Computed values

| formula | system | theory | remark | relaxation volume (charge state -2, electron reservoir at the VBM) [Å3] | Ω_rel for q = -2 with E_F at the conduction-band minimum [Å3] | lowest (most negative or least positive) strain derivative of the formation energy among defect orientations, (001) biaxial tension, charge state -2, Fermi level at the valence band maximum [meV/%] | maximum dE_f/dε over defect orientations for biaxial tensile strain in the (001) plane, q = -2, E_F at the VBM [meV/%] | minimum ∂E_form/∂ε over orientations, uniaxial tension along [110] with lateral relaxation, charge state -2, Fermi level at E_v [meV/%] | maximum strain derivative of the defect formation energy over orientations, uniaxial tension along [110], charge state -2, Fermi level at the VBM [meV/%] |
|---|---|---|---|---|---|---|---|---|---|
| β-silicon carbide | B at the Si position neighboring B at the Si position (B_Si–B_Si), lowest-energy configuration for each charge state | DD-r2SCAN | the pair may not be bound; not checked against measurements | -11.5 | -10.9 | 225 | 228 | 118 | 121 |